DFT results

At the DFT (PBE) level, the (11-20) surface of AuAgAl (space group R3m) (4.4 Å film) shows a calculated band gap Eg of 0.00 eV.
According to DFT (PBEsol), InAlO₃ (space group R32) has a calculated band gap Eg of 2.67 eV.
At the RPBE level, MnZnPd₂ (110) (space group Pmmm) (9.0 Å film) shows a calculated band gap Eg of 0.00 eV.
According to r2SCAN meta-GGA, rhombohedral molybdenum disulfide has a calculated band gap Eg of 0.87 eV.